According to rev-vdW-DF2, the band of the antisymmetric Si-Cl stretch of Cl bonded to Hf and Si (mixed with the antisymmetric Hf-O stretch of O bonded to three Hf and Si; one mode per cell) at the reacting site after the step O-H* + Si2Cl6 → O-Si(SiCl3)Cl2* + HCl (SiCl3 = trichlorosilyl) on hydroxylated monoclinic HfO₂(-111) with terminal and bridging OH densities of 2.3 and 2.3 nm⁻² respectively (lateral cell size 1.3 nm²) (remark: such values missed their lab check in r2SCAN+rVV10; the product may have lower forms) has a harmonic vibrational frequency of 386 cm-1.

According to PBEsol on rescaled r²SCAN geometries, the substitutional Ru-Ti pair (both on Cu sites) in cubic Cu (No. 225) (108-site cell, d_pair = 2.34 Å, site-to-site distance 2.53 Å, 4 host neighbors in common) (remark: the same calculation in r2SCAN missed its lab check on indium's pairs in Cu and Ag; the interaction reaches far, so further shells and periodic images may matter) has a binding energy (positive for attraction) of 0.762 eV.

According to ωB97M-V//r²SCAN+rVV10, SiF₄ on the unpassivated (111) face of bixbyite-phase In₂O₃ (coverage 0.56 per nm², reacted: split into SiF3 (on O) and F (on In), 1 Si-F bond opened) (remark: not checked against measurements; other products may be lower) has an energy change on reactive adsorption of the gas-phase molecule (negative if exothermic) of -2.00 eV.

At the PBEsol at r²SCAN's lattice level, C on Al's site next to C on Al's site in α-Al2O3 (R-3c) (charge -2, Ci symmetry, local vibrational mode: the 2nd highest of 5, shared by the defect's C and C) (remark: its lab check passed, but had no case like this) shows a harmonic frequency of 1468 cm-1.

At the r²SCAN on HSE06 geometries level, a nearest-neighbor Ga_Al–Mg_Al pair in wurtzite AlN (No. 186) (charge 0, spin 1/2, about Cs symmetry, nucleus: N with 2 Al at 1.90 Å, 1 Ga at 1.96 Å and 1 Mg at 2.24 Å, with the most spin) shows a ¹⁴N NQCC of 3.90 MHz and a spin-up minus spin-down electron count in the atom's Voronoi cell of 0.550 electrons.

At the r²SCAN ΔSCF on r²SCAN+rVV10 geometries level, a surface Ga atom (bonded to 3 O, and to O of the adsorbate; 0.4 Å below the adsorbate-free surface's top heavy atom) beside intact adsorbed acetic acid on beta-Ga₂O₃ (010) (clean surface) (areal coverage of 0.73 per square nanometer) (remark: its lab check passed, but had no case like this; the surface is metastable, as it has a lower form; its calibration, in a metal, may not carry over; at best metastable, as a reacted form is lower; a bond of the surface opens) shows a Ga 2p3/2 BE (vs. E_vac of the adsorbate-free surface, one-point calibration to experiment) of 1123.34 eV.

According to rev-vdW-DF2, the reaction Ru(C2H5)Cp(CO)2* + H* → Ru(C2H5)(CO)2* + CpH* on Ru(10-15) precovered with 11.8 H per nm² (simulation cell of 1.69 nm² in the surface plane) (remark: this method missed its lab check on clean surfaces' barriers; only an estimate, as no saddle converged) has an activation energy E_a (reference: reactants adsorbed separately) of 2.68 eV.

According to HSE06+D3(BJ), an O vacancy near the interface of amorphous SiO2 on monolayer MoS2 (5.1 Å into the amorphous SiO2 from interface 1, at a site bonded to 2 Si, Fermi level at the VBM of monolayer MoS2, against O2 molecules) (remark: one site in one model; not converged with the cell's size; not checked against measurements) has a formation energy of the +2 charge state of 4.80 eV.

At the r2SCAN level, a nearest-neighbor Al_Y–Oᵢ pair in bixbyite Y₂O₃ (charge +2, on the Y site with 6 O at 2.25 to 2.33 Å, atom: O with 2 O at 1.46 to 1.47 Å and 1 Al at 1.93 Å, part of the defect) shows a net Bader charge on O in the ground state of -0.29 e and a Δq_Bader(O) relative to the pristine bulk of 1.18 e.

At the r²SCAN on r²SCAN+rVV10 geometries level, the reaction Ga-O + H2O → Ga-OH + H-O of one molecule with one Ga-O bond in vitreous InGaZnO₄ (typical 1.87 Å reacting bond, attacked Ga 5-fold coordinated by O, leaving O bound to 1 Ga, 2 Zn and 1 In at 103°, 106° and 131° to the bond) (remark: barely checked against measurements; a learned potential made the glass; other bonds change too; probably about 0.2 eV too low, to judge by coupled cluster on molecules; the search is unsure in glasses with a metal; the attacked bond doesn't fully break) shows an E(TS) − E(free molecule) − E(empty glass) of 1.15 eV.

According to HSE06, a nearest-neighbor Fe_Ga–Li_Ga pair in wurtzite GaN (No. 186) (charge -1, spin 3, about Cs symmetry, nucleus: N with 3 Ga at 1.94 to 1.95 Å, 3.31 Å from the atom with the most spin) (remark: a state with opposed spins is lower; not HSE06's ground state) has a smallest-magnitude principal value of the ¹⁴N hyperfine tensor of -1.14 MHz, a ¹⁴N principal hyperfine coupling constant (middle by magnitude) of -1.41 MHz, a largest-magnitude principal value of the ¹⁴N hyperfine tensor of 16.9 MHz and a core polarisation term of the ¹⁴N isotropic HFCC of -6.19 MHz.

According to HSE06-D3(BJ)//r²SCAN+rVV10 with a ωB97M-V cluster correction, the reaction O-GaMe2* + Me2NNH2 → O-GaMe(NHNMe2)* + CH4 (co-reactant's ligand exchange; following O-H* + GaMe3 → O-GaMe2* + CH4; the grafted Ga is bonded to one O and one OH of the surface) on α-cristobalite SiO2(101) with 4.9 single silanols per nm² (1.63 nm² cell) (remark: not checked against measurements; includes a rearrangement of the surface) has an energy of adsorption of the unreacted species (exothermic taken as negative) of -1.27 eV.

At the r2SCAN level, a V_O carrying 2 extra H atoms near the amorphous SiO₂/orthorhombic HfO₂(100) interface (located 0.3 Å inside the orthorhombic HfO₂ layer from interface 1) (remark: one site in one model; includes a wider rearrangement of the stack; the passivant doesn't stay bonded at the defect; its depth differs with its charge; not checked against measurements) shows a binding energy (positive if bound) relative to 2 free H atoms (Fermi level at the VBM of orthorhombic HfO2) of 9.34 eV.

According to HSE06, Ga on Mg's site next to interstitial H in MgO (Fm-3m) (charge +1, spin 1/2, about C4v symmetry, nucleus: Mg with 6 O at 2.04 to 2.20 Å and 1 H at 2.28 Å, 2.28 Å from the atom with the most spin, mean of 4 alike) (remark: this charge is never the stable one) has a ²⁵Mg quadrupolar coupling constant C_Q of -4.09 MHz, a nuclear quadrupole coupling asymmetry η of 0.84 and a spin-up minus spin-down electron count in the atom's Voronoi cell of -0.001 electrons.

According to PBEsol on HSE06 geometries, a nearest-neighbor Cl_O–La_Zr pair in m-ZrO₂ (S = 1/2 center of charge +1 and roughly C1 symmetry, on the O site coordinated by 3 Zr at 2.09 Å on average) (remark: this charge is never the stable one) has a total spin population on the Cl atoms of 0.18 electrons, a total spin population on the La atoms of 0.00 electrons, a total spin population on the O atoms of 0.83 electrons and a total spin population on the Zr atoms of -0.01 electrons.

According to optB88-vdW//rev-vdW-DF2, AlH(CH₃O)* → Al(CH₃O)* + H* on the Al-terminated D0₂₃ ZrAl₃(110) surface (remark: the same calculation in rev-vdW-DF2 missed its lab check) has a forward activation barrier from the adsorbed reactant of 0.62 eV.

According to TASK on r²SCAN geometries, InGaZnO4 (R3m) with Te on 11.1% of the Ga sites (1.4×10²¹ cm⁻³) (crystal with Ga and Zn in separate layers, periodic array of neutral dopants, at the undoped r2SCAN lattice, site symmetry m, no spin-orbit coupling) (remark: not checked against measurements; another form is close in energy, and other methods may prefer it) has a calculated ⟨E_IB⟩ − E_V of the lowest majority-spin gap impurity band of 0.24 eV, a calculated E_min(IB, majority spin) − E_VBM for the lowest in-gap impurity band of 0.04 eV, a calculated E_top − E_VBM of the lowest majority-spin in-gap impurity band of 0.30 eV, an electron filling of the lowest-lying majority-spin impurity band within the bandgap of 100 %, a fraction on Te of the lowest majority-spin impurity band in the gap of 20 % and a share on Te's neighbours of the lowest majority-spin impurity band in the gap of 53 %.

At the RPBE level, diffusion of the pair of substitutional As and a vacancy on Si sites along the (101) twin boundary in MnP-type NiSi (remark: not checked against measurements) shows a migration barrier E_m, [010] direction of 1.10 eV, a migration barrier E_m, [-101] direction of 1.30 eV, an excess migration barrier over bulk for the easiest direction of -0.28 eV and a migration barrier in the easiest direction minus the bulk's, plus the segregation energy of -0.30 eV.

According to r²SCAN on HSE06 geometries, a nearest-neighbor B_C–Si_C pair in 4H-SiC (polytype: 4H, charge: 0, electron spin: 1/2, sites: quasi-cubic C + quasi-cubic C, symmetry: ~C1) has a total spin population on the B atoms of 0.22 electrons, a total spin population on the C atoms of 0.30 electrons and a total spin population on the Si atoms of 0.48 electrons.

According to RPBE on rescaled r²SCAN geometries, interstitial He in HfN (Fm-3m) (under 1 bar of He, if no compound forms) (remark: not checked against measurements) has a log10 of the helium solubility (atoms per host atom) at 100 °C of -68.1, a log10 of the helium solubility (atoms per host atom) at 400 °C of -40.7 and a log10 of the helium solubility (atoms per host atom) at 800 °C of -28.0.

According to r²SCAN+rVV10, the clean Ni(100) surface with adsorbed ethanol (molecularly adsorbed at 1.04 per nm²) has a surface preparation energy (distortion to the adsorption geometry) of 0.09 eV, a ΔE_def of the adsorbate of 0.06 eV, an interaction energy (E_int) of the distorted fragments, adsorbate and surface of -1.30 eV and an E_c^nl contribution to E_ads of -0.30 eV.

At the r²SCAN+rVV10 on rescaled r²SCAN geometries level, one F atom captured by the C monovacancy in hexagonal WC (No. 187) (fluorine with 6 W and 8 C in its coordination shell) (remark: not checked against measurements) shows a ZPE-uncorrected E_bind(F_i–vacancy) with attraction taken as positive of 4.54 eV and a F–vacancy binding energy (relative to interstitial F, positive for attraction, with r2SCAN ZPE correction) of 4.60 eV.

According to r2SCAN, ZnSe (F-43m) with Cl on 1.56% of the Se sites (3.4×10²⁰ cm⁻³) (periodic array of neutral dopants, at the undoped r2SCAN lattice, no spin-orbit coupling) (remark: the same calculation in HSE06 missed its lab check) has a calculated bandgap shift of the undoped host with the same number of added electrons and a uniform compensating background of -0.008 eV, a blue shift of the absorption edge of the undoped host at the same electron concentration in jellium of 0.947 eV, an optical effective mass m*_opt of the dopant-free host with as many extra electrons and a uniform neutralizing background of 0.300 m_0 and an unscreened free-carrier plasma energy of the undoped crystal with as many electrons and a uniform neutralising background of 1.26 eV.

At the RPBE//rev-vdW-DF2 level, Ir(CH₂CHCH₂)(CO)₃* dissociation to Ir(CH₂CHCH)(CO)₃* + H* on NH/Ir(211) with 7.7 NH species/nm² (simulation cell of 1.82 nm² in the surface plane) (remark: an adsorbed state may be short-lived; it may split as it lands; the barrier may be far too high, as the path may not begin at the reactant's lowest pose; the barrier may be far too high, as the top wasn't joined to the reactant; no saddle, as the path falls straight to the products; further bonds break past the saddle) shows a maximum energy along the proposed reaction path, relative to the adsorbed reactant of 1.22 eV.